Crystal; Space group; Method; Result; lab value
F8NaO4Rb4VW; No. 8; r²SCAN+rVV10; "mass per unit volume 4.65 g/cc; energy relative to competing phases -9 meV/atom; cohesion energy 4.86 eV atom⁻¹"; -
AlGe8La12Si3; No. 38; r2SCAN meta-GGA; "mass per unit volume 6.06 g/cc; energy relative to competing phases 42 meV/atom; cohesion energy 4.86 eV atom⁻¹; D(EF) 0.47 per eV per atom"; -
N4W2Zr; No. 58; r²SCAN+rVV10; "mass per unit volume 10.77 g/cc; energy relative to competing phases -105 meV/atom; cohesion energy 7.12 eV atom⁻¹; D(EF) 0.04 per eV per atom"; -
Mg3S2Se; No. 71; r2SCAN meta-GGA; "mass per unit volume 3.24 g/cc; energy relative to competing phases 16 meV/atom; cohesion energy 3.85 eV atom⁻¹"; -
La2Os; Pnma; r2SCAN meta-GGA; "mass per unit volume 9.36 g/cc; energy relative to competing phases 7 meV/atom; cohesion energy 5.51 eV atom⁻¹; D(EF) 0.61 per eV per atom"; -
GeNi4O6; No. 12; r²SCAN+U; "mass per unit volume 6.27 g/cc; energy relative to competing phases 71 meV/atom"; -
MgO4S; No. 88; r2SCAN meta-GGA; "mass per unit volume 2.91 g/cc; energy relative to competing phases 131 meV/atom; cohesion energy 4.66 eV atom⁻¹"; "MgO4S (orthorhombic): density 2.93 g/cm³; MgO4S (phase not stated): cohesive energy 2708.1 kJ/mol (298.15 K, atomisation enthalpy at 298 K)"
Ge2Po6Ra3; No. 167; r2SCAN meta-GGA; "mass per unit volume 7.02 g/cc; energy relative to competing phases 28 meV/atom; cohesion energy 3.24 eV atom⁻¹"; -
Na2ZnSiSe3S; P1; r²SCAN+rVV10; "mass per unit volume 3.60 g/cc; energy relative to competing phases 23 meV/atom; cohesion energy 3.48 eV atom⁻¹"; -
Ti8N7; C2/m; r2SCAN meta-GGA; "mass per unit volume 5.28 g/cc; energy relative to competing phases 0 meV/atom; cohesion energy 6.61 eV atom⁻¹; D(EF) 0.41 per eV per atom"; -
Lu5O17Si5; No. 1; r2SCAN meta-GGA; "mass per unit volume 6.19 g/cc; energy relative to competing phases 33 meV/atom; cohesion energy 6.85 eV atom⁻¹"; -
Ba2ScSbO6; Fm-3m; r2SCAN meta-GGA; "mass per unit volume 6.42 g/cc; energy relative to competing phases -126 meV/atom; cohesion energy 5.72 eV atom⁻¹"; Ba2ScSbO6 (tetragonal): density 6.54 g/cm³
O9Pr2Ti3; No. 5; r2SCAN meta-GGA; "mass per unit volume 5.46 g/cc; energy relative to competing phases 37 meV/atom"; -
Ir2SSb2Te; No. 4; r²SCAN+rVV10; "mass per unit volume 10.67 g/cc; energy relative to competing phases 249 meV/atom; cohesion energy 4.69 eV atom⁻¹; D(EF) 0.18 per eV per atom"; -
PtSe4; No. 14; r²SCAN+D4; "mass per unit volume 7.39 g/cc; energy relative to competing phases 66 meV/atom; D(EF) 0.21 per eV per atom"; -
Al4Li2TaTi; No. 123; DFT (PBEsol); "mass per unit volume 4.80 g/cc; energy relative to competing phases 54 meV/atom; D(EF) 0.24 per eV per atom"; -
ludwigite-type BInMg2O5; -; r²SCAN+rVV10; "mass per unit volume 4.58 g/cc; energy relative to competing phases 4 meV/atom; cohesion energy 5.62 eV atom⁻¹"; -
O6Si2W; No. 15; r²SCAN+U; "mass per unit volume 5.02 g/cc; energy relative to competing phases 84 meV/atom"; -
HfRu2Y; No. 123; r2SCAN meta-GGA; "mass per unit volume 10.76 g/cc; energy relative to competing phases 6 meV/atom; cohesion energy 6.37 eV atom⁻¹; D(EF) 0.38 per eV per atom"; -
BaBiKO6Sn; No. 216; r2SCAN meta-GGA; "mass per unit volume 6.95 g/cc; cohesion energy 4.38 eV atom⁻¹; D(EF) 0.11 per eV per atom"; -
O12RbZr6; No. 148; DFT (PBEsol); "mass per unit volume 4.89 g/cc; energy relative to competing phases 132 meV/atom; D(EF) 0.25 per eV per atom"; -
Zr2AlSi3; Amm2; r2SCAN meta-GGA; "mass per unit volume 4.76 g/cc; cohesion energy 5.47 eV atom⁻¹; D(EF) 0.255 per eV per atom"; -
CuLi9Na2O36V12; No. 5; r2SCAN meta-GGA; "mass per unit volume 3.01 g/cc; energy relative to competing phases 8 meV/atom; cohesion energy 5.43 eV atom⁻¹"; -
Ge2K2O7Si; No. 4; r²SCAN+rVV10; "mass per unit volume 3.43 g/cc; energy relative to competing phases 33 meV/atom; cohesion energy 5.14 eV atom⁻¹"; -
CsCuS3Te; No. 198; r²SCAN+rVV10; "mass per unit volume 3.80 g/cc; energy relative to competing phases 53 meV/atom; cohesion energy 3.27 eV atom⁻¹"; -
As2O8Zn3; No. 14; r2SCAN meta-GGA; "mass per unit volume 4.58 g/cc; energy relative to competing phases 6 meV/atom; cohesion energy 4.05 eV atom⁻¹"; As2O8Zn3 (phase not stated): density 4.913 g/cm³ (288 K)
MgN3Ta2; No. 193; r2SCAN meta-GGA; "mass per unit volume 11.60 g/cc; energy relative to competing phases -64 meV/atom; cohesion energy 6.74 eV atom⁻¹"; -
C40 Ge2Nb; -; r²SCAN-L; "mass per unit volume 8.10 g/cc; D(EF) 0.49 per eV per atom"; density 8.2 g/cm³ (CrSi2 type, x-ray density)
As2C3Ta4; No. 164; r2SCAN meta-GGA; "mass per unit volume 11.30 g/cc; cohesion energy 7.24 eV atom⁻¹; D(EF) 0.413 per eV per atom"; -
B7N5O3; No. 187; r2SCAN meta-GGA; "mass per unit volume 2.27 g/cc; cohesion energy 6.78 eV atom⁻¹"; -
I2Sb2V; No. 166; r²SCAN+rVV10; "mass per unit volume 5.51 g/cc; energy relative to competing phases 30 meV/atom; cohesion energy 3.17 eV atom⁻¹"; -
Mo7NO47PSi16; No. 1; r²SCAN+U; "mass per unit volume 3.77 g/cc; energy relative to competing phases 129 meV/atom"; -